First-principles data

## Pt-substituted Mo(111) (one host atom replaced in the top layer)
rev-vdW-DF2 results
height of Pt above the clean surface's top atoms: 0.04 Å
displacement of Pt from the lattice site: 0.04 Å
distance from Pt to the nearest Mo: 2.55 Å
Bader charge of Pt: -0.97 e
largest displacement of a host atom: 0.06 Å

## bare TiC(100), reaction HfCl4 → HfCl3* + Cl*, 1.21 nm² cell, gas at 10 Pa
transition-state theory on rev-vdW-DF2//r2SCAN+rVV10 results
remark: this method missed its lab check on sticking probabilities
Arrhenius activation energy of the reaction from the adsorbed state (250 °C): 1.62 eV
log10 of the rate constant of the reaction from the adsorbed state in s⁻¹ (250 °C): -1.9
log10 of the reverse rate constant in s⁻¹ (250 °C): 11.2
log10 of the forward rate per site in s⁻¹, ignoring the reverse reaction (250 °C): -1.9

## adsorbed SiCl₂ on Ni/Si-terminated NiSi(111)
detailed balance with unit sticking on r2SCAN+rVV10//rev-vdW-DF2 results
remark: the same calculation in rev-vdW-DF2 missed its lab check on binding energies
log10 of the desorption rate constant in s⁻¹ (200 °C): -11.8
log10 of the desorption rate constant in s⁻¹ (300 °C): -6.9
log10 of the desorption rate constant in s⁻¹ (400 °C): -3.4

## dissociation of adsorbed MoN(CO)₃ into adsorbed Mo(CO)₃ and N on Mo/N-terminated β-Mo₂N(001)
harmonic transition-state theory on RPBE//rev-vdW-DF2 results
log10 of the forward rate constant in s⁻¹ (200 °C): 8.9
log10 of the forward rate constant in s⁻¹ (300 °C): 9.7
log10 of the forward rate constant in s⁻¹ (400 °C): 10.2
log10 of the backward rate constant in s⁻¹ (300 °C, per site at unit coverages): 10.5

## free pair of neutral beryllium and boron atoms, spin treatment: unrestricted, state: lowest found
scalar-relativistic r2SCAN results
net number of unpaired spins (1.2 Å apart): 3
net number of unpaired spins (1.3 Å apart): 3
net number of unpaired spins (1.4 Å apart): 3
net number of unpaired spins (1.5 Å apart): 3

## [Si(C₂H₄NO₂)(OH)₃](aq), trigonal bipyramidal, singlet, ligand bound by 1 O on N and 1 carbonyl O, protonated at amide N; ligand, in any protonation state: acetohydroxamate
ωB97M-V/SMD//B3LYP-D4 with no outer waters results
HOMO energy: -9.859 eV
LUMO energy (may be a diffuse state): 0.724 eV
continuum solvation energy: -94.9 kJ/mol
dipole moment: 9.65 D

## the aqueous cleavage of the Si-O bond of Si(OSiH3)2(OH)-OSiH3 (a cluster model of SiO2) by HF2⁻ with NH4⁺, 3 further explicit waters, etchant at 1 mol/L, its parts already together, associative path
ωB97M-V/SMD//B3LYP-D4 results
remark: this method missed its lab check
Gibbs energy of the product complex relative to the separated reactants (25 °C): 22.5 kJ/mol

## zeta-niobium pentoxide, oxygen-site phosphorus, 4e Wyckoff site, 2 Nb neighbours, mean distance 1.93 Å
r2SCAN with HSE06 band edges results
remark: a lower state may be missing; this method missed its lab check on levels
zero phonon line (hole capture at charge -1): 3.00 eV
relaxation energy (hole capture at charge -1): 0.92 eV
mean phonon energy (hole capture at charge -1): 48 meV
lower bound on the Huang Rhys factor (hole capture at charge -1): 19.3
classical barrier to nonradiative capture (hole capture at charge -1): 1.16 eV
emission width at 300 K (hole capture at charge -1): 0.58 eV

## isolated H₂ molecule on unsupported graphene with a V_6 pore (one hexagon removed) lined by 6 N atoms in place of C
RPBE-D3(0) on r2SCAN+rVV10 geometries results
remark: r2SCAN+rVV10 missed its lab check on the few such cases measured; the molecule can also react with the sheet; partly strain, at r2SCAN+rVV10's lattice constant
energy relative to the free gas (at the transition state for passing through): 0.135 eV
barrier to pass through the sheet from its physisorption well: 0.235 eV

## B33 nitinol, relaxed using the r2SCAN functional, a the shortest axis and b the longest
r²SCAN results
mean Fermi velocity: 3.79 ×10⁵ m/s

## Si-terminated CoSi₂(111)/Ti(0001) coincidence interface containing interstitial F, 1 solute per 0.86 nm², 7:12 surface unit cell match, twist angle 10.9°, Ti strain -2.2% and -2.2%
RPBE results
remark: the same calculation in r2SCAN missed its lab check; an idealized interface, with no sites tried inside the Ti; the partner has distorted; the fracture surfaces are metastable; the interface was relaxed in a higher electronic state; the conductor would break within itself first
Rice-Wang change in the work of separation per solute atom (negative if embrittling) (solute on the CoSi2 fracture surface): -0.33 eV

## gaseous AlMe(nPr), name: methyl(propyl)aluminium
PBE0-D3(BJ)//ωB97X-D3(BJ) results
remark: not checked against measurements
vertical ionization energy: 6.83 eV
vertical electron affinity: 0.45 eV
adiabatic electron affinity: 0.86 eV
anion vertical detachment energy: 1.07 eV

## conversion of adsorbed CHC and adsorbed oxygen into adsorbed C2 and adsorbed OH on Pt(111)
harmonic transition-state theory on rev-vdW-DF2 results
remark: this method missed its lab check on barriers
log10 of the forward rate constant in s⁻¹ (200 °C, per site at unit coverages): -1.7
log10 of the forward rate constant in s⁻¹ (300 °C, per site at unit coverages): 0.9
log10 of the forward rate constant in s⁻¹ (400 °C, per site at unit coverages): 2.8
log10 of the backward rate constant in s⁻¹ (300 °C, per site at unit coverages): 8.1

## gas-phase reaction between TiF₄ and atomic H yielding TiF₃ and HF by abstraction
transition-state theory with Eckart tunneling on r2SCAN-D4//ωB97X-D3(BJ) results
remark: not checked against measurements
log10 of the rate constant in cm³ molecule⁻¹ s⁻¹ (100 °C, high-pressure limit): -18.6
log10 of the rate constant in cm³ molecule⁻¹ s⁻¹ (200 °C, high-pressure limit): -16.7
log10 of the rate constant in cm³ molecule⁻¹ s⁻¹ (300 °C, high-pressure limit): -15.5
log10 of the rate constant in cm³ molecule⁻¹ s⁻¹ (400 °C, high-pressure limit): -14.7

## Y-doped wurtzite GaN with Y on 8.33% of cation sites, (0001) film, ε_xx = ε_yy = -3%, single SQS cell (Ga₄₄Y₄N₄₈)
r2SCAN+rVV10 results
mean Bader charge of Ga: 1.66 e
mean Bader charge of Y: 1.98 e
mean Bader charge of N: -1.69 e

## O-deficient monoclinic Hf₀.₅Zr₀.₅O₂ (P21/c) with 1.56% of O sites vacant and uncompensated, in-plane lattice fixed to the polar phase's (111) plane at 0% biaxial strain, most stable orientation of this phase, one Hf₁₆Zr₁₆O₆₃ special quasirandom structure
PBEsol results
remark: not checked against measurements; the monoclinic phase is strongly distorted
mean static permittivity (at fixed strain): 24.9
static permittivity normal to the film (at fixed strain, with its long axis at about 55° to the film's normal, its twofold axis at about 55° to the film's normal and the normal within its acute angle): 21.7
mean optical permittivity: 5.31
lowest principal static permittivity (at fixed strain): 16.8
middle principal static permittivity (at fixed strain): 23.5
highest principal static permittivity (at fixed strain): 34.3